Within RPBE on rescaled r2SCAN geometries, S trapped at a vacancy of Sc in ScAl (Pm-3m) (remark: not checked against measurements) is found to have a log10 of the vacancy-to-host-atom ratio at which half of the sulfur is trapped at 100 °C of -8.4, a log10 of the vacancy-to-host-atom ratio at which half of the sulfur is trapped at 400 °C of -5.3 and a log10 of the vacancy-to-host-atom ratio at which half of the sulfur is trapped at 800 °C of -3.9.
The bound S–vacancy pair, with the vacancy on the C site, in TiC (titanium carbide) (Fm-3m) was studied in RPBE on rescaled r2SCAN geometries (remark: not checked against measurements; the lowest interstitial has a host atom off its site, which may take a high barrier to reach; in the undisturbed crystal it would dissolve less, bind to vacancies much more strongly and perhaps move faster), where its log10 of the vacancy-to-host-atom ratio at which half of the sulfur is trapped at 100 °C equals -47.0, its log10 of the vacancy-to-host-atom ratio at which half of the sulfur is trapped at 400 °C equals -25.5 and its log10 of the vacancy-to-host-atom ratio at which half of the sulfur is trapped at 800 °C equals -15.5.